Computed values

Task: estimate the r2SCAN molecular dynamics result for the recoil ejection of N from the surface of clean Cu(110) surface after addition of 2.8 N/nm² (5.247 eV primary knock-on atom N, 0.02 Å deeper than the outermost atom, 4 N–Cu bonds to the slab, directed along the normal toward vacuum, 0.72 nm² cell, 0 K, one simulation).
Answer: kinetic energy of the N along the normal (at 110.26 fs) 0.12 eV